Compound & Space group & System & experiment & Functional & Remark & Result \\
\hline
orthorhombic tantalum tungsten oxide TaWO$_4$ & #65 & - & - & r2SCAN & - & length of lattice vector a 7.024 Å; unit-cell edge length b 7.069 Å; cell length c 2.765 Å \\
tetragonal intermetallic TiRu$_2$Al & #123 & - & - & PBEsol & doubtful: the average over energy may be far from the value at the Fermi level itself, and can even change the other way & near-Fermi-level density of states (DOS, window half-width ≈ 0.4 eV) 0.547 states/eV per atom \\
δ-tungsten mononitride(11-20) surface & #187 & t$_{film}$ = 10.0 Å & WN (phase not stated): work function 5 eV & PBEsol & - & electron work function 4.52 eV \\
rhombohedral yttrium tantalum carbide YTaC$_2$ & #166 & - & - & LDA & - & volume per atom 12.6 Å3/atom \\
monoclinic cesium zinc tin sulfide Cs$_6$ZnSnS$_6$ & #8 & - & - & HSE06@PBE & - & theoretical width of the largest electronic gap close to E$_F$ 3.068 eV; theoretical E$_{gap}$ (HOMO-LUMO) 3.068 eV \\
L12 Pd3Sn & Pm-3m & (111) surface, 11.5 Å film & - & SCAN & doubtful: it includes the strain energy of another functional's geometry & surface energy per unit area 1.30 J m⁻² \\
InN (indium mononitride) & - & (10-10) surface plane, t$_{film}$ = 15.3 Å & InN (P63mc): electron affinity 5.8 eV (approximate) & r2SCAN & - & electron affinity 4.94 eV \\
Cr3AlO4Cl4 & Amm2 & sheet, 1 layer & - & LDA & doubtful & electron affinity 5.06 eV \\
Sc2InN3 & I4/mmm & (110) surface, 4.5 Å film & - & vdW-DF-cx & - & valence band maximum below the vacuum level 4.03 eV \\
tetragonal Ge1 Si1 W1(100) surface & #107 & t$_{film}$ = 9.9 Å & - & PBE & - & average nearest-neighbor distance 2.610 Å; extent of the slab's atomic coordinates along the surface normal 8.458 Å; min. internuclear distance 2.533 Å \\
monoclinic ordered W$_{0.25}$Mo$_{0.75}$S$_2$ & #8 & isolated sheet, 1L & - & r²SCAN+rVV10 & - & valence band maximum below the vacuum level 6.10 eV \\
hcp yttrium(10-10) surface & #194 & t$_{film}$ = 6.2 Å & bulk Y (α, P63/mmc): band gap 0 eV (a metal, no gap) & r2SCAN & - & theoretical band gap 0.00 eV \\
GaAlN2 & Pmn21 & (100) surface, 6.3 Å film & - & PBE & - & surface energy per unit area 1.91 J m⁻² \\
Al5P2As3 & R3m & (11-20) surface, 4.0 Å film & - & PBE & - & electron affinity 3.71 eV \\
orthorhombic strontium nickel oxide SrNiO$_2$(001) surface & #63 & t$_{film}$ = 3.7 Å & - & LDA & - & electron work function 3.24 eV \\
α-quartz silicon(IV) oxide(0001) surface & - & t$_{film}$ = 5.5 Å & SiO2 (amorphous): ionisation energy 9.4 eV & PBE+D3(BJ) & - & valence band maximum below the vacuum level 8.32 eV \\
monoclinic ordered Zn$_{0.125}$Hg$_{0.375}$Cd$_{0.5}$Te & #5 & - & - & Stillinger-Weber (force field) & - & volume per atom 33.1 Å3/atom \\
orthorhombic vanadium chromium boride VCrB$_4$ & #71 & - & - & MACE-MPA-0 (machine-learned potential) & - & Voigt–Reuss–Hill shear modulus 219.2 GPa; aggregate Young's modulus Y (VRH) 517.2 GPa; maximum phonon frequency at Γ (simulation cell) 925.5 cm-1; excess enthalpy over a mechanical mixture of P6/mmm VB$_2$ and P6/mmm CrB$_2$ 14.01 meV atom⁻¹; isotropic Poisson ratio (VRH) 0.180; longitudinal wave velocity of the polycrystalline aggregate 10.28 km/s \\
Mo (molybdenum) & - & - & - & r²SCAN+SOC & - & near-Fermi-level density of states (DOS, window half-width ≈ 0.4 eV) 0.598 states/eV per atom \\
orthorhombic ordered Ga$_{0.8}$Al$_{0.2}$P(100) surface & #44 & t$_{film}$ = 7.8 Å & - & PBEsol & - & electron affinity 4.22 eV \\
rhombohedral ordered Mg$_{0.5}$Zn$_{0.5}$Se(11-20) surface & #160 & t$_{film}$ = 8.2 Å & - & PBE+D3(BJ) & - & valence band maximum below the vacuum level 5.99 eV \\
monoclinic ordered In$_{0.5}$Al$_{1.5}$O$_3$ & #8 & - & - & PBE+D3(BJ) & - & direction-averaged hole mass m$_h$ (harmonic mean) 3.056 m0 \\
CuAu-I ordered In$_{0.5}$Ga$_{0.5}$As & - & Sn$_{\mathrm{Ga}}$ center, 1 of 8 replaced & - & PBE & - & length of lattice vector a 4.249 Å; cell length c 6.028 Å; average distance from the impurity site to the 4 nearest atoms 2.699 Å; change in cell volume per atom 2.152 % \\
monoclinic Bi1 Sb1 Te3 & #11 & isolated sheet, layer count 2 & - & PBE+D3(BJ) & - & average nearest-neighbor distance 3.030 Å; out-of-plane distance between the outermost atoms 17.59 Å; mean interlayer spacing ⟨d⟩ 10.12 Å \\